First-principles data

Task: estimate the optB86b-vdW result for Co4CuAg3 (P-6m2) (remark: doubtful: it includes the strain energy of another functional's geometry).
Answer: mixing energy relative to CoAg and CoCu in the P-6m2 structure 21.62 meV atom⁻¹